Q: What does r2SCAN ΔSCF give for a hydroxyl's O at interstitial H (charge -1; with two electrons trapped on metals) in a-InGaZnO₄ at a low density of 5.53 g/cm³ (remark: a learned potential made the glass; without the cell's charged background, about 0.2 eV higher per unit of positive charge; some sites may ionize in a larger cell; some sites aren't minima in HSE06; most sites include a lasting rearrangement of the glass; most sites are probably less stable than at charge +1)?
A: The O 1s XPS binding energy shift from the oxygen average of the defect-free film, mean of the 4 sites coordinated to 1 In and 1 Ga is 1.30 eV, the avg. ΔBE(O 1s) (3 sites bonded to 1 In + 1 Ga + 1 Zn, vs. mean O BE of the defect-free film) is 1.66 eV and the O 1s XPS binding energy shift from the oxygen average of the defect-free film, mean of the 3 sites coordinated to 1 In and 1 Zn is 0.61 eV.